{"compound": "MgAs2", "system": "(001) film, about 8 Å thick", "method": "HSE06", "IP [eV]": 4.9}
{"compound": "ScSe2", "system": "two-dimensional crystal", "method": "vdW-DF3-opt2", "IP [eV]": 6.2}
{"compound": "orthorhombic Si2Se", "space_group": "Cmcm", "system": "two-dimensional crystal, 2 layers", "method": "rVV10", "IP [eV]": 4.7}
{"compound": "orthorhombic Sc2InAl2N5", "space_group": "Imm2", "system": "(010) surface, 8.8 Å film", "method": "PBEsol", "IP [eV]": 4.2}
{"compound": "orthorhombic LiO", "space_group": "Pnma", "system": "(001) surface, 12.3 Å film", "method": "LDA", "IP [eV]": 4.2}
{"compound": "monoclinic Tl2Cu2ZrS4", "space_group": "C2/m", "system": "(010) surface, 7.4 Å film", "method": "r²SCAN", "IP [eV]": 5.2}
{"compound": "monoclinic GeO2", "space_group": "C2/m", "system": "(001) surface, 10.6 Å film", "method": "HSE06", "IP [eV]": 9.6}
{"compound": "alpha-cristobalite BeF2", "system": "(001) surface, 8.3 Å film", "method": "WC", "IP [eV]": 8.6}
{"compound": "tetragonal Rb2PdBr4Cl2", "space_group": "I4/mmm", "system": "(101) surface, 5.9 Å film", "method": "r2SCAN+rVV10", "IP [eV]": 6.4}
{"compound": "hexagonal MgS", "space_group": "P63mc", "system": "(10-10) surface, 6.9 Å film", "method": "r2SCAN+D3(BJ)", "IP [eV]": 6.9}
{"compound": "trigonal Rb2LiCrBr6", "space_group": "P-3m1", "system": "(10-10) surface, 12.6 Å film", "method": "MS1", "IP [eV]": 6.0}
{"compound": "monoclinic V2Sn3S10", "space_group": "C2/m", "system": "two-dimensional crystal, 1 layer", "method": "HSE06+D3(BJ)", "remark": "doubtful: the cells may be in different spin or electronic states, so their differences needn't come from the stated change", "IP [eV]": 6.7}
{"compound": "monoclinic InNbO4", "system": "(010) surface, 17.4 Å film", "method": "HSE06", "IP [eV]": 8.0}
{"compound": "orthorhombic CsPbBr3", "space_group": "Cmcm", "system": "(100) surface, 4.5 Å film", "method": "LDA", "IP [eV]": 6.2, "experimental value": "CsPbBr3 (Pnma): ionisation energy 5.91 eV (film, UPS)"}
{"compound": "In5P3Sb2", "space_group": "C2", "system": "(100) surface, 9.7 Å film", "method": "PBEsol", "IP [eV]": 4.5}
{"compound": "MgHgI2", "space_group": "R-3m", "system": "(11-20) surface, 12.3 Å film", "method": "r²SCAN", "IP [eV]": 5.1}